[r2SCAN+rVV10] OH-terminated SiO2(101) (α-cristobalite, single silanols, 4.9 OH nm⁻²), etch step (*NH)Si(CH3)3 + HF(g) + H2O(g) → *NH2 + H2O(g) + SiF(CH3)3(g) (HF breaking the last Si-N back bond, with H2O as the proton's relay), A_cell = 1.63 nm²: shift in the out-of-plane dipole per cell relative to the pre-step surface (positive toward vacuum, after reaction and loss of any volatile product) = 0.23 e Å